Calculated properties

Crystal  Symmetry  System  Theory  Remark  Result  expt.
IrSb3  Im-3  -1.6% uniaxial strain along [111]  r²SCAN  -  lattice constant a 9.305 Å; mass density 9.194 g/cc; mean nearest-neighbour distance 2.624 Å; shortest Ir–neighbor distance in the first coordination shell 2.620 Å; maximum first-shell Ir–neighbour separation r$_{max}$ 2.635 Å; mean transverse strain ε$_{trans}$ 0.435 %  unstrained IrSb3 (skutterudite, Im-3): a = 9.251 Å, density 9.35 g/cm³ (298 K, X-ray density)
ZnSiN$_2$  R$\bar{3}$m, No. 166  ε$_{biax}$ = -2% in the (0001) plane  GGA-PBE  -  lattice constant a 2.787 Å; unit-cell edge length c 15.21 Å; mass density 5.918 g/cc; mean nearest-neighbour distance 1.980 Å; shortest Si–neighbor distance in the first coordination shell 1.904 Å; maximum first-shell Si–neighbour separation r$_{max}$ 1.904 Å  -
Heusler TiAlRu$_2$  -  -  PET-OMAD-S (machine-learned potential)  -  bulk modulus 203 GPa  -
MnFe2  P-3m1  -  MEAM (force field)  without LO-TO splitting  highest Γ-point phonon frequency 226 cm^-1  -